Simulation summary

Q: What does DFT-r2SCAN give for GaAs (F-43m) with 6.25% of the As atoms replaced by Te (1.4×10²¹ cm⁻³) (neutral dopants on a regular lattice, r2SCAN cell of the dopant-free crystal, SOC off) (remark: not checked against measurements; the sampled k-points may miss some valleys)?
A: The EF − EC is 0.820 eV.